RuNbO4 in Cmmm by GGA-PBE -> density of states within about 0.2 eV of the Fermi level 0.563 states/eV per atom, spin polarisation near the Fermi level -45.47 %, largest spin moment on one atom 0.815 μB
PdPtNi2Si4 in Pm, +4.5% uniaxial strain along [010] by GGA-PBEsol -> density of states within about 0.2 eV of the Fermi level 0.242 states/eV per atom, energy relative to the unstrained cell 8.738 meV/atom, uniaxial stress, positive in tension 5.072 GPa
WMo7 in P2/m, No. 10 by DFT-LDA -> density of states within about 0.2 eV of the Fermi level 0.636 states/eV per atom
NbZrTi2Si4 in Pmmm by GGA-PBEsol -> density of states within about 0.2 eV of the Fermi level 0.543 states/eV per atom
FeCoNi2B2 in Fmm2, No. 42, sheared by +1.5% between the [100] and [010] axes by DFT-LDA -> density of states within about 0.2 eV of the Fermi level 0.873 states/eV per atom, spin polarisation near the Fermi level -40.50 %, largest spin moment on one atom 2.223 μB
NbTaSi2 in P4/mmm, No. 123 by DFT-LDA -> density of states within about 0.2 eV of the Fermi level 0.624 states/eV per atom, mean Fermi velocity 5.518 10⁵ m/s, shear modulus (Hill average) 68.91 GPa, Young's modulus (Hill average) 182.4 GPa, elastic constant C11 264.1 GPa, elastic constant C12 205.7 GPa
NbVCSi in R3m, No. 160 by AM05 -> density of states within about 0.2 eV of the Fermi level 0.932 states/eV per atom, mean Fermi velocity 3.391 10⁵ m/s
TaNb3As2Sb2 in Cm, No. 8 by GGA-PBE -> density of states within about 0.2 eV of the Fermi level 0.252 states/eV per atom